First-principles data

Crystal	Case	Theory	Remark	Length of the Mo–O bond [Å]	Shortest Mo–Mo bond [Å]	Maximum Mo–Mo bond length [Å]	Surface–adsorbate Mo–O bond length [Å]
Mo(110)-(2×1)-O (θ = 1/2, 3-fold hollow sites)	surface Mo atom (bonded to O and 10 Mo, and to O of the adsorbate; 1.1 Å below the adsorbate-free surface's top heavy atom; one of 2 alike) beside reacted SiMe3(OMe) (split into C3H9Si (on O) and CH3O (on Mo)), coverage 0.89 per nm²	r2SCAN+rVV10	other products may be lower	2.08	2.60	3.24	2.20